Computed values

Compound & Symmetry & Functional & Atomic volume [Å³ per atom] \\
\hline
GaCoFeV & #216 & SevenNet-l3i5 (machine-learned potential) & 12 \\
Zn$_2$CdS$_2$Se & #21 & DFT (PBEsol) & 20 \\